Computed values

[r2SCAN+rVV10+SOC] monoclinic lead tin selenide Pb5Sn2Se7 (C2/m), phosphorus-for-selenium substitution (P_Se) (site 4 of 4), 1 in 14 (remark: doubtful: it includes the strain energy of another functional's geometry): substitution energy = 1.58 eV
[PBEsol] PuO (R-3m): lattice constant a = 3.376 Å, lattice constant c = 8.557 Å
[r2SCAN] monoclinic Pt3Sn2SeS9 (Cm), sheet, 1 layer (remark: doubtful: it includes the strain energy of another functional's geometry): formation energy = -0.47 eV/atom
[HSE03] TaPt2 intermetallic, (001) film, about 8 Å thick ({11-20} on the underlying hexagonal axes), with V for the outermost Ta: calculated band gap = 0.00 eV
[vdW-DF-cx] tetragonal barium magnesium silver silicide BaMg2AgSi (I4mm): density of states within about 0.4 eV of the Fermi level = 0.447 states/eV per atom
[HSE06] tetragonal CaCo2SiGe (I4mm), tin-for-silicon substitution (Sn_Si), 1 in 5: density of states within about 0.4 eV of the Fermi level = 0.250 states/eV per atom
[PBEsol] tetragonal barium oxide Ba2O(100) (P4/nmm), 12.6 Å film: work function = 2.03 eV
[r2SCAN+D3(BJ)] monoclinic titanium molybdenum carbide Ti3MoC4(010) (C2/m), 7.6 Å film: surface energy = 3.94 J/m2